{"compound": "RhCu5Zn2", "space_group": "Pbam", "method": "r²SCAN", "colour CIELAB (L*)": 84, "colour CIELAB (a*)": -2, "colour CIELAB (b*)": 2, "colour CIELAB (C*)": 3}
{"compound": "La2Ir3AuSi4", "space_group": "P-4m2", "method": "r²SCAN", "colour CIELAB (L*)": 73, "colour CIELAB (a*)": 3, "colour CIELAB (b*)": 11, "colour CIELAB (C*)": 11}
{"compound": "Pt5GaAl2", "space_group": "Pbam", "method": "r²SCAN", "colour CIELAB (L*)": 82, "colour CIELAB (a*)": -1, "colour CIELAB (b*)": 5, "colour CIELAB (C*)": 5}
{"compound": "Ba3Ir2Ga4", "space_group": "C2/m", "method": "r²SCAN", "colour CIELAB (L*)": 73, "colour CIELAB (a*)": 1, "colour CIELAB (b*)": -2, "colour CIELAB (C*)": 2}
{"compound": "Ba3Ag2Al4", "space_group": "C2/m", "method": "r²SCAN", "colour CIELAB (L*)": 74, "colour CIELAB (a*)": 3, "colour CIELAB (b*)": -4, "colour CIELAB (C*)": 5}
{"compound": "Mn2TiSi", "space_group": "P4/mmm", "method": "r²SCAN", "colour CIELAB (L*)": 78, "colour CIELAB (a*)": 0.00, "colour CIELAB (b*)": 1, "colour CIELAB (C*)": 1}
{"compound": "Hf2Pd4ZnAl", "space_group": "P-3m1", "method": "r²SCAN", "colour CIELAB (L*)": 65, "colour CIELAB (a*)": 7, "colour CIELAB (b*)": -10, "colour CIELAB (C*)": 12}
{"compound": "LaYSbO2", "space_group": "I4mm", "method": "r²SCAN", "colour CIELAB (L*)": 49, "colour CIELAB (a*)": 39, "colour CIELAB (b*)": 4, "colour CIELAB (C*)": 39}
{"compound": "SrPt3Ga4", "space_group": "P4/mmm", "method": "r²SCAN", "colour CIELAB (L*)": 84, "colour CIELAB (a*)": 1, "colour CIELAB (b*)": 11, "colour CIELAB (C*)": 11}
{"compound": "MnFe7", "space_group": "I4/mmm", "method": "r²SCAN", "colour CIELAB (L*)": 75, "colour CIELAB (a*)": 0.00, "colour CIELAB (b*)": 3, "colour CIELAB (C*)": 3}
{"compound": "Nb5Sb", "space_group": "Cmmm", "method": "r²SCAN", "colour CIELAB (L*)": 79, "colour CIELAB (a*)": 4, "colour CIELAB (b*)": 5, "colour CIELAB (C*)": 6}
{"compound": "ZrVSi", "space_group": "P4/nmm", "method": "r²SCAN", "colour CIELAB (L*)": 79, "colour CIELAB (a*)": 1, "colour CIELAB (b*)": 1, "colour CIELAB (C*)": 2}